Simulation summary

* β-zinc pyrovanadate: mBJ calculated lowest direct bandgap 2.805 eV
* MgAs2O6 (space group P42/mnm): HSEsol calculated lowest direct bandgap 2.392 eV